Cr2Pd3Pt5 (Pm) was studied in r²SCAN (remark: not the ground state), where its average nearest-neighbor distance around Pd (CN = 12) equals 2.766 angstrom and its average nearest-neighbor distance around Pt (CN = 12) equals 2.763 angstrom.